First-principles data

## CH3CH2CH2 adsorbate on the Si-terminated (021) surface of ZrSi2 (axis setting c < a < b)
rev-vdW-DF2 results
remark: this method missed its lab check
ΔE_form (ref. CH4(g) and H2(g)): 0.83 eV

## the transition state of the gas-phase abstraction IrCl(CO)3 + CH3 → Ir(CO)3 + CH3Cl, doublet path
ωB97X-D3(BJ) results
imaginary frequency magnitude: 548 cm⁻¹
total Hirshfeld charge of the reactant 1 fragment: -0.05 e
summed atomic spin populations Σρ_spin of the reactant 1 fragment: 0.53

## substitutional Nb at the Mo site 3.1 Å below the Si-terminated (112) surface of tetragonal MoSi2
RPBE on rescaled rev-vdW-DF2 geometries results
remark: the same calculation in rev-vdW-DF2 missed its lab check on pure metals
substitutional energy of Nb at the Mo site (μ_Nb and μ_Mo from the pure solids): 0.21 eV
energy of segregation from the corresponding site 5.0 Å deep to this site (negative if favorable): -0.06 eV

## SiH2(NHtBu)2 adsorbed on fluorinated bixbyite Y2O3(111), with 3.1 bridging F per nm², non-dissociative adsorption, θ = 0.52 nm⁻²
ωB97M-V//r2SCAN+rVV10 results
remark: not checked against measurements
adsorption energy (negative if bound): -2.22 eV

## wurtzite zinc(II) oxide in #186, (H_i–Sn_Zn) defect complex, total spin moment of 1 μB in the +2 charge state and 0 μB in the +1 charge state
DD-r2SCAN results
remark: one charge is never the lowest (negative U); the pair isn't bound at some charges
charge-state transition level (1+/2+) referenced to the VBM: 1.36 eV
charge-state transition level (1+/2+) under the CBM: 1.99 eV

## one sulfur atom incorporated on the cobalt sublattice of CoAl at 4.1 Å below the Al/Co-terminated (110) face
r2SCAN+rVV10 on rescaled rev-vdW-DF2 geometries results
remark: the same calculation in rev-vdW-DF2 missed its lab check on pure metals; the slab may have a lower magnetic state
ΔE_subst with H2S(g) → S + H2(g) as the S source and ferromagnetic Co(s) as the Co sink: 3.15 eV

## hydroxylated bixbyite In2O3(111), with 3.4 bridging OH per nm², O atom (in C2H3O2; bonded to C, and to In of the surface; accepting an H bond from O) of reacted acetic acid (split into C2H3O2 (on In) and H (on O)), coverage 0.56 per nm²
r2SCAN+rVV10 results
remark: other products may be lower
interatomic distance between bonded O and C atoms: 1.28 Å
distance from adsorbate O to the bonded surface In atom: 2.21 Å
H···acceptor distance of the hydrogen bond accepted from O: 2.10 Å
height z (z = 0 at the top heavy atom of the adsorbate-free surface): 0.5 Å

## 4H-SiC:Se (P63mc, [Se] = 3.0×10²¹ cm⁻³, 6.25% of C sites), neutral dopants periodically arranged on hexagonal sites (4 Si neighbors, symmetry 3m), undoped lattice constants from r2SCAN, SOC omitted
HSE06 on r2SCAN geometries results
remark: not checked against measurements; the structure may be peculiar to so small a cell; another form is close in energy, and other methods may prefer it
doping-induced shift of the lowest sublevel of the split valence band edge: -0.492 eV
spectral weight of the lowest sublevel of the split valence band edge: 30 %
dopant-induced energy shift of the second-lowest-lying state split from the valence-band edge: 0.228 eV
spectral weight in the next-to-lowest level arising from valence band edge splitting: 66 %

## gaseous GeCl2(OiPr), name: dichloro(isopropoxo)germanium
G0W0@ωB97X-D3(BJ)//ωB97X-D3(BJ) results
remark: not checked against measurements
ionisation energy of occupied level 1, counted from the highest, degenerate levels grouped: 9.2 eV
ionisation energy of occupied level 2, counted from the highest, degenerate levels grouped: 11.0 eV
ionisation energy of occupied level 3, counted from the highest, degenerate levels grouped: 11.2 eV
ionisation energy of occupied level 4, counted from the highest, degenerate levels grouped: 11.5 eV
ionisation energy of occupied level 5, counted from the highest, degenerate levels grouped: 11.8 eV
ionisation energy of occupied level 6, counted from the highest, degenerate levels grouped: 11.9 eV

## H/Ge(100)-(2×1) (1 ML, one H per dimer atom), Si atom (in C4H12NSi; bonded to 2 H and N, and to Ge of the surface) of the adsorbed product of the step Ge-H* + SiH2(NEt2)2 → Ge-SiH2(NEt2)* + HNEt2, adsorbed at a surface density of 0.78 × 10¹⁴ per cm²
PBEsol ΔSCF on r2SCAN+rVV10 geometries results
remark: not checked against measurements; the product may have lower forms
Si 2p3/2 core-level shift (CLS) vs. gas-phase BDEAS Si bonded to 2 H and 2 N: -1.15 eV

## a-In–Ga–Zn–O with cation ratio In:Ga:Zn = 1:3:6, O atom (neighbours Zn at 2.03 Å (which has 4 O), Zn at 2.03 Å (4 O), In at 2.14 Å (5 O), In at 2.19 Å (4 O); 3.0 Å from the defect) at an O vacancy holding one H (charge 0; as H on metal; the missing O was bonded to 3 In and 1 Zn; nearest metals Zn at 2.3 Å, In at 2.3 Å, In at 2.3 Å, In at 2.6 Å and In at 3.0 Å)
HSE06 on r2SCAN geometries results
remark: not checked against measurements; a learned potential made the glass; it may ionize in a larger cell; this form is never the stable one in HSE06
¹⁷O isotropic hyperfine coupling constant: -212 MHz
principal ¹⁷O HFCC (smallest in magnitude): -201 MHz
¹⁷O hyperfine principal value (intermediate in magnitude): -202 MHz
¹⁷O hyperfine principal value (largest in magnitude): -234 MHz

## an O vacancy near the interface of amorphous Al2O3 on amorphous SiO2, 3.2 Å into the amorphous Al2O3 from interface 2, at a site bonded to 3 Al
HISS results
remark: one site in one model; one charge is only metastable; the glass itself may hold the carrier; the same calculation in HSE06 missed its lab check
thermodynamic charge-state transition energy (0/-1) measured from the valence band top of amorphous Al2O3: 6.57 eV

## a-In–Ga–Zn–O with cation ratio In:Ga:Zn = 2:1:2, In atom (with a share of the trapped electrons; neighbours O at 2.19, 2.20, 2.40 and 2.43 Å; nearest metal Zn at 2.85 Å; 1.94 Å from the defect) at an O vacancy (charge 0; the missing O was bonded to 1 In and 3 Zn; nearest metals Zn at 1.5 Å, In at 1.9 Å, Zn at 2.3 Å, Zn at 2.5 Å and Zn at 3.7 Å)
r2SCAN meta-GGA results
remark: such values missed their lab check, which had only other elements; a learned potential made the glass
quadrupole coupling constant C_Q of ¹¹⁵In: -283 MHz
asymmetry parameter η of the electric field gradient tensor: 0.51

## TaN (tantalum mononitride) in #225, suspended (100)-oriented film, 3.08 nm in thickness,, 14-atomic-layer-thick film
r2SCAN meta-GGA results
remark: partly reconstructed from the ideal cut
relaxed interlayer spacing d_1,2 (layers numbered from the top): 2.244 Å
relaxed interlayer spacing d_2,3 (layers numbered from the top): 2.267 Å
relaxed interlayer spacing d_3,4 (layers numbered from the top): 2.276 Å

## protonolysis reaction Ir(OH)2F4(g) + H2O(g) → Ir(OH)3F3(g) + HF(g)
ωB97X-D3(BJ) results
ΔS of reaction at 1 bar and 298 K: -23.3 J/(mol K)
ΔZPVE from reactants to products: 0.8 kJ/mol

## CH3C(CH)NC(CH2)NC(CH2)CH2 adsorbed on Al/Cu-terminated η2-CuAl(001) (axes b < c < a)
rev-vdW-DF2 results
minimum adsorbate–surface C–Cu distance: 2.05 Å
minimum adsorbate–surface C–Al distance: 2.05 Å
minimum adsorbate–surface N–Al distance: 1.94 Å
longest C-C bond length in the adsorbate: 1.51 Å
max. C-N bond length (adsorbate): 1.42 Å

## WC in P-6m2, Ga migration by the vacancy mechanism, on C's site, paired with a vacancy of C, rich limits set by the pure elements or spontaneous vacancies, ignoring other compounds
RPBE on r2SCAN geometries results
remark: the same calculation in r2SCAN missed its lab check; diffusion in real samples may be far faster
activation energy of diffusion with equilibrium vacancies, W-rich: 4.75 eV
activation energy of diffusion with equilibrium vacancies, C-rich: 5.16 eV

## reaction Ir(C2H4)2(Cp)* → Ir(C2H4)2* + (Cp)* on Ir(211) precovered with 7.7 CO per nm², 1.82 nm² surface supercell
harmonic transition-state theory on rev-vdW-DF2 results
remark: this method missed its lab check on clean surfaces' barriers; the barrier may be too high, as the path starts above the reactants' lowest state; DFT didn't follow the whole path; may be too fast, as any rise to the separated fragments isn't counted
lg(k_fwd/s⁻¹) at 200 °C: -11.9
lg(k_fwd/s⁻¹) at 300 °C: -7.6
lg(k_fwd/s⁻¹) at 400 °C: -4.6
log10 γ (reaction probability per gas-phase collision with the surface, no blocking by the layer, 300 °C): -12.3

## LaF3(0001) surface, reaction La(acnac)* + F* + Hacnac(g) → La(acnac)2* + HF(g) (acnac = 4-iminopent-2-en-2-olate) at a top La atom (originally bonded to 9 F), surface unit cell of 1.33 nm²
RPBE//r2SCAN+rVV10 results
remark: not checked against measurements; a state may be metastable
ΔE_rxn for the ligand-uptake step: 1.51 eV

## substitutional Sn on the Ni site in amorphous Ni50Ta50, mean of the per-site values
PBEsol on r2SCAN geometries results
remark: not checked against measurements; a learned potential made the glass; only 2 sites gave a value
formation energy of the substitutional atom, bulk Sn and Ni references: 1.07 eV

## hydrogenated silicon-rich silicon nitride (SRN, a-SiN:H, H atomic fraction 13%) represented by Si52N56H16, reaction Si-H + NH3 → Si-NH2 + H2 of one molecule with one Si-H bond, avg. over 3 typical bond sites
rev-vdW-DF2 on r2SCAN+rVV10 geometries results
remark: barely checked against measurements; the glass is a bond-switching model; probably about 0.2 eV too low, to judge by coupled cluster on molecules; at some sites a higher saddle may lie on the way; at some sites it includes the molecule's move from another atom, where it may react more easily
barrier to reaction from the molecule's energetically most favourable state beside the bond: 1.40 eV

## sixfold-coordinated site on GaF3(01-12), top Ga atom (originally bonded to 6 F) carrying 1 C2H5 (the surface has 1 F fewer), surface unit cell of 2.01 nm²
r2SCAN+rVV10 results
remark: a state may be metastable
atomic charge of Ga from Bader analysis: 1.88 e
overall QTAIM (Bader) charge of the ligands: -0.25 e
displacement of the Ga atom toward the vacuum: 0.12 Å
shortest gallium–surface bond length: 1.99 Å
remaining surface coordination of the Ga atom, ligands excluded: 5

## antiparallel (AP) GaSe-type InS on ZrSe2, stacked AbC AccA from bottom to top, stacking order: bottom → top, anions: uppercase, in-plane lattices: strained to match
optB86b-vdW results
remark: not checked against measurements
potential step (top vacuum minus bottom vacuum): -24.5 mV
rigid-layer shear mode frequency: 15.0 cm⁻¹
rigid-layer compressional mode frequency: 30.1 cm⁻¹

## hydroxylated monoclinic ZrO2(001), with 7.5 bridging OH per nm², after replacing 0.9 OH per nm² by Br, reaction OH(surface) + 1/2 Br2(g) → Br(surface) + 1/2 O2(g) + 1/2 H2(g), 1.07 nm² cell
r2SCAN+rVV10 results
remark: not checked against measurements
cumulative average reaction energy up to this coverage, starting from zero: 1.98 eV

## beta-gallia in #12, S_O, charge +1, spin 1/2, on the O site with 3 Ga at a mean 1.91 Å, about C1 symmetry, nucleus: Ga with 6 O at 1.92 to 2.06 Å, 3.25 Å from the atom with the most spin
HSE06 hybrid DFT results
remark: this charge is never the stable one; the isotropic part lacks core polarization
gallium-69 hyperfine parameter along the principal axis of weakest coupling: -22.4 MHz
gallium-69 hyperfine parameter along the principal axis of second-strongest coupling: -23.1 MHz
largest-magnitude principal value of the ⁶⁹Ga hyperfine tensor: -23.9 MHz

## hydrogenated a-Si containing 10 atomic percent hydrogen (represented by H12Si108), reaction Si-H + H2S → Si-SH + H2 of one molecule with one Si-H bond, at one 1.5 Å bond picked for a low product, with the attacked Si bonded to 1 H and 3 Si, and the leaving H to 1 Si, in the product
r2SCAN+rVV10 results
remark: a learned potential made the glass
distance between the attacked Si and the S of the molecule: 2.16 Å

## InP(110) (clean surface), Si atom (bonded to N and 3 C) of intact adsorbed SiMe3(NMe2), adsorbed at a surface density of 0.68 × 10¹⁴ per cm²
PBEsol ΔSCF on r2SCAN+rVV10 geometries results
remark: its lab check passed, but had no case like this
Si 2p3/2 BE (vs. E_vac of the adsorbate-free surface, one-point calibration to experiment): 106.03 eV

## an O vacancy holding one H in amorphous In-Y oxide (In:Y = 5:1), mean over sites, Fermi level at the conduction band minimum, against ½O2 and ½H2
DD-PBE0 results
remark: a learned potential made the glass; not checked against measurements
formation energy of the defect in the +1 charge state: 3.53 eV

## aq. ClO⁻ oxidation of SiF3-SiH3 (Si-Si bond, Si cluster model), 3 further explicit waters, etchant at 1 mol/L, a second alternative to the lowest path found, multistep oxidation
r2SCAN-D4/SMD//B3LYP-D4 results
remark: this method missed its lab check; rough, as a constrained structure stands in for a saddle; only the oxidant's O transfer was searched, and its Cl transfer may be much faster
Gibbs free energy barrier at 25 °C (largest rise from the reactants or any preceding minimum): 61.7 kJ/mol

## bare Mo(110), surface Mo atom (bonded to 10 Mo, and to O of the adsorbate; level with the adsorbate-free surface's top heavy atom) beside intact adsorbed 2,2,6,6-tetramethyl-3,5-heptanedione (enol), coverage 0.65 per nm²
RPBE ΔSCF on r2SCAN+rVV10 geometries results
remark: its lab check passed, but had no case like this
BE(Mo 3d5/2) relative to the Fermi edge with single-line experimental calibration: 227.77 eV
XPS chemical shift of Mo 3d5/2 from the substrate component: -0.13 eV

## Ta(110) at a terrace loading of 7.3 F/nm², etch step *TaF3 + *F → TaF4(g) (the Ta is an adatom, and takes F from the terrace), surface unit cell of 1.23 nm²
r2SCAN+rVV10 results
net Bader charge on the reacting F atom at the saddle point: -0.78 e

## HfO2(-111) (monoclinic, hydroxylated, terminal OH 2.3/nm², bridging OH 2.3/nm²), band of the antisymmetric deformation of CH3 bonded to C (4 modes per cell) at the reacting site after the step O-H* + GaEt3 → O-GaEt2* + C2H6, 1.3 nm² supercell
r2SCAN+rVV10 results
remark: such values missed their lab check in r2SCAN+rVV10; the product may have lower forms
minimum harmonic wavenumber among the band's modes: 1466 cm⁻¹
upper end of the band's harmonic frequency range: 1492 cm⁻¹